Al2GaPN2 (space group C2) by DFT-HSE06 (remark: doubtful: it includes the strain energy of another functional's geometry) => mixing energy relative to Al2GaP3 and Al2GaN3 in the Immm structure 327.3 meV/atom